Computed values

According to r²SCAN, ZnAu4Ba2Ge3 (P-4m2) has an average Ba Bader charge of 1.32 e, an average Au Bader charge of -0.81 e, an average Zn Bader charge of 0.37 e and an average Ge Bader charge of 0.08 e.
According to r²SCAN+U, NpTl3I8 (C222) has an average Tl Bader charge of 0.63 e, an average Np Bader charge of 1.94 e and an average I Bader charge of -0.48 e.
At the r²SCAN level, NiPt6Cu5 (P2/m) shows an average Ni Bader charge of 0.50 e, an average Pt Bader charge of -0.42 e and an average Cu Bader charge of 0.40 e.
According to r²SCAN, Sn4Au2Ni (R-3m) has an average Ni Bader charge of -0.23 e, an average Au Bader charge of -0.88 e and an average Sn Bader charge of 0.50 e.
According to r²SCAN, ZnIr5Sc4 (P4/mmm) has an average Sc Bader charge of 1.63 e, an average Ir Bader charge of -1.41 e and an average Zn Bader charge of 0.53 e.
At the r²SCAN+rVV10 level, HgTl2CsBr6 (Cm) shows an average Cs Bader charge of 0.87 e, an average Tl Bader charge of 0.75 e, an average Hg Bader charge of 0.72 e and an average Br Bader charge of -0.52 e.
At the r²SCAN+rVV10 level, SnZnLa2Se5 (Cmc21) shows an average La Bader charge of 1.85 e, an average Zn Bader charge of 0.78 e, an average Sn Bader charge of 0.95 e and an average Se Bader charge of -1.09 e.
According to r²SCAN, Zn6Pt5 (Immm) has an average Pt Bader charge of -0.76 e and an average Zn Bader charge of 0.63 e.
According to r²SCAN, Cu4MgY (F-43m) has an average Y Bader charge of 1.56 e, an average Mg Bader charge of 1.51 e and an average Cu Bader charge of -0.77 e.
At the r²SCAN+rVV10 level, BiCsSeS (R3m) shows an average Cs Bader charge of 0.78 e, an average Bi Bader charge of 1.28 e, an average Se Bader charge of -0.97 e and an average S Bader charge of -1.09 e.
At the r²SCAN level, CuNi2Mg2 (P4/mbm) shows an average Mg Bader charge of 1.56 e, an average Ni Bader charge of -1.25 e and an average Cu Bader charge of -0.62 e.
At the r²SCAN level, In8AgLi2 (P4/mmm) shows an average Li Bader charge of 0.88 e, an average Ag Bader charge of -0.54 e and an average In Bader charge of -0.15 e.
At the r²SCAN+U level, ScCo3Sr6O12 (P1) shows an average Sr Bader charge of 1.58 e, an average Co Bader charge of 1.47 e, an average Sc Bader charge of 2.00 e and an average O Bader charge of -1.32 e.
At the r²SCAN+rVV10 level, SbOF3 (Cmcm) shows an average Sb Bader charge of 3.37 e, an average O Bader charge of -1.29 e and an average F Bader charge of -0.70 e.
At the r²SCAN+U level, Ba2UMoO6 (Fm-3m) shows an average Ba Bader charge of 1.59 e, an average U Bader charge of 2.73 e, an average Mo Bader charge of 1.99 e and an average O Bader charge of -1.32 e.
At the r²SCAN+rVV10 level, URh2K2Se6 (C2/m) shows an average K Bader charge of 0.80 e, an average Rh Bader charge of 0.35 e, an average U Bader charge of 1.93 e and an average Se Bader charge of -0.71 e.
According to r²SCAN, PdRh2NiSc4 (R-3m) has an average Sc Bader charge of 1.56 e, an average Ni Bader charge of -1.21 e, an average Rh Bader charge of -1.80 e and an average Pd Bader charge of -1.42 e.
At the r²SCAN level, AuPd6W (P4/mmm) shows an average W Bader charge of 1.22 e, an average Pd Bader charge of -0.16 e and an average Au Bader charge of -0.25 e.
At the r²SCAN level, Ni5Ca2C3 (P4/mbm) shows an average Ca Bader charge of 1.40 e, an average Ni Bader charge of -0.02 e and an average C Bader charge of -0.91 e.
According to r²SCAN, Sn2Rh4Ca3 (C2/m) has an average Ca Bader charge of 1.38 e, an average Rh Bader charge of -1.05 e and an average Sn Bader charge of 0.03 e.
According to r²SCAN+U, CrCuF6 (P-1) has an average Cu Bader charge of 1.52 e, an average Cr Bader charge of 2.35 e and an average F Bader charge of -0.65 e.
At the r²SCAN level, CuSrBaGe2Si (Fmmm) shows an average Ba Bader charge of 1.22 e, an average Sr Bader charge of 1.40 e, an average Cu Bader charge of -0.40 e, an average Ge Bader charge of -0.82 e and an average Si Bader charge of -0.58 e.
At the r²SCAN level, Al2NiGd (Cmcm) shows an average Gd Bader charge of 1.40 e, an average Ni Bader charge of -3.03 e and an average Al Bader charge of 0.82 e.
According to r²SCAN, Ho6Cu16Al7 (Fm-3m) has an average Ho Bader charge of 1.42 e, an average Cu Bader charge of -0.98 e and an average Al Bader charge of 1.06 e.